1. the reaction Ir(CH2CHCH2)(CO)3* → Ir(CO)3* + CH2CHCH2* on Ir(211) precovered with 5.5 H per nm², 1.82 nm² cell: harmonic transition-state theory on RPBE//rev-vdW-DF2 (remark: an adsorbed state may be short-lived; it may split as it lands; the barrier may be far too high, as the path may not begin at the reactant's lowest pose; may be too fast, as any rise to the separated fragments isn't counted) log10 k_fwd (s⁻¹) at 200 °C 3.2, log10 k_fwd (s⁻¹) at 300 °C 4.8, log10 k_fwd (s⁻¹) at 400 °C 5.9